First-principles data

DD-r²SCAN predicts that a vacancy of Hf next to a vacancy of O in monoclinic HfO2 in P21/c (on the O site with 3 Hf neighbours at a mean 2.08 Å, net spin 1 μB at charge +1 and 0 μB at charge 0) (remark: such barriers missed their lab check, and real ones can be far lower) has a Marcus capture barrier (electron capture at charge +1) of 1.45 eV.

DD-r²SCAN gives a substitutional tellurium impurity at the oxygen site (TeO) in corundum (Al₂O₃) (net spin 0 μB at charge +4 and 1 μB at charge +3) (remark: it has rearranged away from the named sites; one charge is never the lowest (negative U); an unsure charge correction; such barriers missed their lab check, and real ones can be far lower) a Marcus capture barrier (electron capture at charge +4) of 2.43 eV, a classical capture barrier from the configuration-coordinate curves (hole capture at charge +3) of 1.40 eV and a Marcus capture barrier (hole capture at charge +3) of 1.11 eV.

DD-r²SCAN gives C on Si's site next to a vacancy of O in α-quartz SiO2 in P3221 (net spin 1 μB at charge +1 and 0 μB at charge 0, in a metastable form at charge 0) (remark: one charge is never the lowest (negative U); other motions may carry the capture; one vibration describes it poorly; such barriers missed their lab check, and real ones can be far lower) a Marcus capture barrier (electron capture at charge +1) of 0.24 eV.

HISS predicts that vanadium (V, which isn't a vacancy) on La's site in hexagonal La2O3 in P-3m1 (net spin 2 μB at charge 0 and 3 μB at charge -1) (remark: one vibration describes it poorly; the host also self-traps holes; from an extrapolated curve; such barriers missed their lab check, and real ones can be far lower) has a Marcus capture barrier (hole capture at charge -1) of 0.79 eV.

DD-r²SCAN gives the magnesium–magnesium complex (MgSi–MgSi) in 4H-SiC in #186 (on the quasi-cubic site of Si and the quasi-cubic site of Si, net spin 2 μB at charge -2 and 1 μB at charge -3) (remark: the spin is unsure; the pair isn't bound at some charges; such barriers missed their lab check, and real ones can be far lower) a Marcus capture barrier (electron capture at charge -2) of 1.88 eV and a Marcus capture barrier (hole capture at charge -3) of 1.15 eV.

r2SCAN meta-GGA gives the gold–tellurium complex (AuSi–TeSi) in diamond cubic Si (net spin 1 μB at charge 0 and 0 μB at charge -1) (remark: from an extrapolated curve; such barriers missed their lab check, and real ones can be far lower) a Marcus capture barrier (electron capture at charge 0) of 0.01 eV and a Marcus capture barrier (hole capture at charge -1) of 0.72 eV.